Computed values

According to HSE, Ga₃NSb₂ (#8) has a calculated bandgap of 0.00 eV.
According to HSE, Zn3GaO4 (I-42m) has a calculated bandgap of 0.00 eV.
At the rev-vdW-DF2 level, LaNi₂Ge (#166) shows a volume of 18.0 Å³ per atom.
At the LAK level, ScPtSn (#186) (remark: doubtful: it includes the strain energy of another functional's geometry) shows an E_f of -0.95 eV/atom.
At the WC level, Hf₃Zn₂CdGa₆ (#12) (remark: doubtful: it includes the strain energy of another functional's geometry) shows an E_f of -0.38 eV/atom.
According to optB86b-vdW, Ge₅SSe₂Te₂ (#160) (under biaxial strain of +2% in the (0001) plane) has a calculated E_g^dir of 0.502 eV.
According to WC, B2 ScAg (Pm-3m) has a N(E) within ~0.4 eV of E_F of 0.997 states/eV per atom.
According to PET-OMat-S (machine-learned potential), NiIn₂ (#140) has a volume of 19.0 Å³ per atom.
At the r2SCAN+D3(BJ) level, HfSnS4 (P3m1) (+1.5% biaxial strain in the (0001) plane, other dimensions held) shows an average nearest-neighbor distance of 2.565 Å, a minimum distance from S to its nearest neighbors of 2.551 Å and a maximum first-shell S–neighbour separation r_max of 2.579 Å.
At the DFT-LDA level, VSeTe (P3m1) shows a N(E) within ~0.2 eV of E_F of 0.834 states/eV per atom, a mean Fermi speed of 1.701 10⁵ m/s, a DOS spin polarization near E_F of 50.64 % and a largest on-site spin moment of 1.101 μ_B.
According to r2SCAN+rVV10, WMoTe₃Se (#8) has an ω_max(Γ) of the simulation cell of 318.4 cm⁻¹.
According to GGA-PBEsol, Fr₂CuAgS₃O (#8) has a G_H of 3.79 GPa, a VRH-averaged elastic modulus E of 10.60 GPa, an ω_max(Γ) of the simulation cell of 535.6 cm⁻¹, an isotropic Poisson ratio (VRH) of 0.397, a polycrystalline longitudinal sound velocity of 2.204 km/s and a v_t (polycrystal) of 0.912 km/s.
At the AFQMC level, SnSi₅ (#44) shows a cohesive energy E_c of 4.471 eV/atom.
According to RS-DDH, NbBiO5 (P4/n) has a calculated bandgap of 1.84 eV.
At the SOGGA11-X level, LiBa₄B₃N₆ (#229) shows a calculated E_g^dir of 5.594 eV.
According to r²SCAN, Cu₂CaGeTe₄ (#121) (-2.4% biaxial strain parallel to (100), zero out-of-plane strain) (remark: without LO-TO splitting) has a highest optical phonon frequency at Γ of 239 cm⁻¹.
According to HSE, ScZrN₂ (#166) has an E_f of -2.00 eV/atom.
At the HSE level, CrB-type niobium monoboride shows a N(E) within ~0.2 eV of E_F of 0.205 states/eV per atom and a mean Fermi speed of 6.541 10⁵ m/s.
According to r²SCAN, CrCuTe₄ (#10) (under biaxial strain of +3% in the (100) plane) has a N(E) within ~0.2 eV of E_F of 0.287 states/eV per atom, a DOS spin polarization near E_F of -4.30 %, a largest on-site spin moment of 3.277 μ_B, a total energy per atom referenced to zero strain of 12.29 meV atom⁻¹ and an average in-plane stress (tensile positive) of 2.325 GPa.
At the MACE-MPA-0 (machine-learned potential) level, Ni₃S (#63) (remark: doubtful: it relaxed to a cell whose proportions differ from the given one's by over 8%) shows a volume of 12.1 Å³ per atom.
At the r²SCAN level, ScGa₂Al₂N₅ (#160) (under biaxial strain of +1% in the (0001) plane) shows a minimum optical phonon frequency ω_min at the Γ point (imaginary modes negative) of 69.88 cm⁻¹.
At the WC level, MgZnGeSe₃S (#1) shows a calculated bandgap of 1.40 eV.
According to HSE, Ga₂AlP₃ (#156) (using the Ga₂AlAs₃ cell parameters) has a minimum optical phonon frequency ω_min at the Γ point (imaginary modes negative) of 54.10 cm⁻¹.
According to r2SCAN+D3(BJ), K2SrSnS4 (I-42m) has a volume of 26.2 Å³ per atom.
At the HSE level, Ti3Ta2NbC6 (P-3m1) shows a calculated bandgap of 0.00 eV.
At the r²SCAN level, Al₃NP₂ (#44) shows a volume of 16.5 Å³ per atom.
At the GGA-PBEsol level, sodium diselenide (NaSe) (#64) shows a volume of 23.3 Å³ per atom.
At the r2SCAN+rVV10 level, Co₃In₂Ge₂ (#71) shows a volume of 14.8 Å³ per atom.
According to MACE-MPA-0+D3(BJ) (machine-learned potential), MgGeN₂O₈ (#12) (remark: doubtful: it relaxed to a cell whose proportions differ from the given one's by over 8%) has an E_f of -0.87 eV/atom.
At the GGA-PBEsol level, sulvanite-type copper vanadium telluride shows a bulk modulus of 36 GPa.
At the PET-OMat-S (machine-learned potential) level, In₃GaSeS₃ (#6) (under biaxial strain of -1% in the (001) plane) shows a minimum optical phonon frequency ω_min at the Γ point (imaginary modes negative) of 43.56 cm⁻¹.
According to DFT-LDA, YSc₂AlO₆ (#146) (remark: doubtful: it includes the strain energy of another functional's geometry) has a mixing energy relative to YSc₃O₆ and YAl₃O₆ in the R-3 structure of 12.96 meV atom⁻¹.